| Formula | Symmetry | Functional | Result |
|---|---|---|---|
| LiV(HPO4)(PO4) | P21 | r2SCAN+U | electron effective mass along the b axis 3.1 m_0; electron effective mass m* along a direction tilted 7° from the reciprocal axis a* 3.6 m_0; m_e* (7° from [001]) 7.7 m_0 |
| TiNbO4 | #8 | r2SCAN+U | m_e* (8° from [001]) 1.1 m_0; electron effective mass along the b axis 1.2 m_0; electron effective mass m* along a direction tilted 8° from the reciprocal axis a* 10 m_0 |
| MnScInSe3 | #11 | r2SCAN+rVV10 | m_e* (13° from [001]) 0.80 m_0; electron effective mass along the b axis 0.84 m_0; electron effective mass m* along a direction tilted 13° from the reciprocal axis a* 1.4 m_0 |
| PbThTe3 | #11 | r2SCAN+rVV10 | electron effective mass along the b axis 0.75 m_0; electron effective mass in a direction tilted 7 degrees from the a axis 1.3 m_0; m_e* at 7° from the ab-plane normal 2.2 m_0 |
| Tl2InVCl6 | P-1 | r2SCAN+U+rVV10 | electron effective mass in a direction tilted 10 degrees from the a axis 2.1 m_0; effective mass of electrons at an angle of 11° to the crystallographic b axis 6.2 m_0 |
| Cs3TlNi2F9 | #164 | r2SCAN+U | electron eff. mass (ab plane) 0.53 m_0; m_e*[001] 7.0 m_0 |
| C8H22N8NiO10 | #2 | r2SCAN+rVV10 | effective mass of electrons at an angle of 5° to the crystallographic b axis 9.5 m_0 |
| CsAu2SbSe4 | #23 | r2SCAN+rVV10 | electron effective mass m_e* along the a direction 0.78 m_0; m_e*[001] 0.85 m_0; electron effective mass along the b axis 0.99 m_0 |
| YScW2N6 | #15 | r2SCAN | electron effective mass at 6° from [10−1] 0.76 m_0; m_e* at 28° from the ab-plane normal 1.6 m_0; electron effective mass along the b axis 3.0 m_0 |
| RbIBr4 | C2/c | r2SCAN+rVV10 | effective electron mass along a* 1.5 m_0; electron effective mass along the b axis 2.8 m_0; m_e*[001] 5.8 m_0 |
| Co(VO)2(PO4)2 | #14 | r2SCAN+U | m_e*[001] 2.2 m_0; electron effective mass along the b axis 40 m_0 |
| Sr3W2O9 | C2/c | r2SCAN | electron effective mass m* along a direction tilted 2° from the reciprocal axis a* 1.1 m_0; electron effective mass along the b axis 1.4 m_0; m_e* (2° from [001]) 1.8 m_0 |
| C16H20S2 | C2221 | r2SCAN+rVV10 | electron effective mass along the b axis 1.9 m_0; electron effective mass m_e* along the a direction 4.4 m_0; m_e*[001] 9.0 m_0 |
| BeRe2O8 | P-3m1 | r2SCAN+rVV10 | electron eff. mass (ab plane) 3.8 m_0; m_e*[001] 4.6 m_0 |
| Tl2MgCrF6 | #139 | r2SCAN+U | electron eff. mass (ab plane) 0.82 m_0; m_e*[001] 0.36 m_0 |
| Sr2PtRhO6 | C2/m | r2SCAN | m_e* at 2° from the ab-plane normal 8.4 m_0; electron effective mass along the b axis 14 m_0; electron effective mass in a direction tilted 2 degrees from the a axis 22 m_0 |
| C14H11N2NdO11 | #2 | r2SCAN+rVV10 | electron effective mass at 23° from [101] 3.9 m_0; electron effective mass at 21° from [10−1] 5.3 m_0 |
| SiBCNH3Cl5 | #11 | r2SCAN+rVV10 | electron effective mass m* along a direction tilted 7° from the reciprocal axis a* 2.5 m_0; electron effective mass along the b axis 3.0 m_0; m_e* (7° from [001]) 10 m_0 |
| C2H5N3S2 | #4 | r2SCAN+rVV10 | m_e* (5° from [001]) 2.2 m_0; electron effective mass along the b axis 6.8 m_0; electron effective mass m* along a direction tilted 5° from the reciprocal axis a* 17 m_0 |
| C10H13ClO2 | #4 | r2SCAN+rVV10 | electron effective mass m_e* along the a direction 3.0 m_0; electron effective mass along the b axis 11 m_0; effective mass of electrons along the ab-plane normal 31 m_0 |
| GdBi2O4Br | P4/mmm | r2SCAN | electron eff. mass (ab plane) 0.22 m_0; m_e*[001] 0.51 m_0 |
| C30H28O4S4 | #2 | r2SCAN+rVV10 | effective mass of electrons at an angle of 17° to the crystallographic b axis 2.7 m_0; electron effective mass in a direction tilted 2 degrees from the a axis 5.0 m_0; effective mass of electrons along the ab-plane normal 19 m_0 |
| cesium tribromide | #62 | r2SCAN+rVV10 | electron effective mass m_e* along the a direction 6.0 m_0; m_e*[001] 8.9 m_0; electron effective mass along the b axis 29 m_0 |
| LiTlCo2F8 | Cmmm | r2SCAN+U | electron effective mass along the b axis 0.69 m_0; m_e*[001] 0.76 m_0; electron effective mass m_e* along the a direction 0.86 m_0 |